We ran rev-vdW-DF2//r²SCAN+rVV10 on the etch step (*O)2SiCl2 + HCl(g) → (*O)SiCl3 + *OH (HCl breaking the Si-O back bond; once the site has reacted with 1 HCl) on noncrystalline SiO2 surface with 4.1 OH per 100 Å² (at the Si that starts bonded to O at 1.60, O at 1.61, Cl at 2.03 and Cl at 2.04 Å, whose 1.61 Å bond breaks, 1.45 nm² cell) (remark: r2SCAN+rVV10 missed its lab check on barriers; one patch of a glass that a learned potential made; one site of one small amorphous model; the surface is metastable, as it has a lower form) and found that its energy barrier from the adsorbed reactants to the transition state is 1.30 eV, its relative TS energy (separated reactants = 0) is 0.91 eV and its ΔE‡_rev is 1.09 eV.

When the etch step (*Si)2(*SiH)SiF + H2O(g) → (*Si)2SiF(OH) + *SiH2 (H2O breaking the Si-Si dimer bond) on dimer-reconstructed Si(100)-(2×1) surface with each dimer atom capped by one H (1.18 nm² cell) is calculated with RPBE//r²SCAN+rVV10 (remark: r2SCAN+rVV10 missed its lab check on barriers), the intrinsic activation energy (relative to the adsorbed reactant) is 1.26 eV, the transition-state energy vs. reactants at infinite separation is 1.30 eV, the backward reaction barrier is 1.76 eV and the largest cumulative energy rise between any state and a later one on the reaction pathway is 1.30 eV.